4H-carborundum, B-S pair (B_{C}–S_{C})
functional: DFT-HSE06
remark: shallow levels aren't counted
most positive stable charge state: 1 e
lowest stable charge state q_min: -1 e

polar orthorhombic hafnium dioxide (Pca2₁), F-Mg pair (F_{O}–Mg_{Hf})
functional: DFT-HSE06
remark: the host may rearrange around F_O–Mg_Hf(+2); a lower state of F_O–Mg_Hf(+2) may be missing; shallow levels aren't counted
most positive stable charge state: 2 e